First-principles data

We ran r2SCAN on the Fe interstitial (Fe_i) in YAG (Y3Al5O12) (remark: this charge state isn't settled) and found that its nearest-neighbour distance dNN of Fe (neighbour: O), charge +4 is 1.75 Å.